First-principles data

compound	symmetry	case	functional	remark	result
RuLaAsO	P4/nmm	(100) surface, 4.1 Å thick film	PBEsol	-	E_vac − E_CBM 4.10 eV
Pb8S4Se3Te	P-1	-	HSE06	-	calculated widest DOS gap near the Fermi level EF 0.863 eV; calculated energy of the lowest unoccupied state relative to the highest occupied state 0.863 eV
Ba2Au	I4/mcm	(100) surface, 15.7 Å film	HSEsol	-	near-Fermi-level density of states (DOS, window half-width ≈ 0.2 eV) 0.724 states/eV per atom
Hf3SiN	-	(110) film, about 10 Å thick (on the ordered crystal's own axes)	HSE06	-	near-Fermi-level density of states (DOS, window half-width ≈ 0.2 eV) 0.405 states/eV per atom
CoIr2	C2/m	-	r²SCAN	-	near-Fermi-level density of states (DOS, window half-width ≈ 0.4 eV) 0.988 states/eV per atom; spin polarization P close to the Fermi level -5.15 %; largest atomic spin magnetic moment 2.046 Bohr magnetons
Mg2MnO3	C2/m	Li substituting for Mg, 1 in 8	HSE06	-	calculated energy of the lowest unoccupied state relative to the highest occupied state 2.137 eV; total spin magnetic moment of the cell 1 Bohr magnetons; largest atomic spin magnetic moment 4.376 Bohr magnetons
ZnNi2SrF8	Cmmm	H substitutional on F (next to 2 Ni and 1 Zn), 1 in every 32 substituted	PBEsol+DMFT	-	largest paramagnetic-state d-shell local moment at long times 1.941 Bohr magnetons; maximum short-time (τ = 0) d-shell moment 1.956 Bohr magnetons
CuScO2	-	slab cut parallel to the (11-20) plane, thickness ~10 Å, Al replacing the outermost Sc atoms	r²SCAN	-	E_vac − E_CBM 2.75 eV
Ir6NiGa5	Immm	-	r²SCAN	doubtful	formation energy from the elements -0.38 eV atom⁻¹
MoVSi	P-62m	-	BEEF-vdW	-	near-Fermi-level density of states (DOS, window half-width ≈ 0.4 eV) 0.637 states/eV per atom
ordered Mg0.5Zn0.5O	P2/m	neutral vacancy on the O sublattice (next to 5 Mg and 1 Zn), 32-atom simulation cell, with respect to the elemental phases	PBEsol	-	E_f 5.93 eV
ZrHf2S4Se2	-	nanosheet	TM	-	ionisation energy 6.22 eV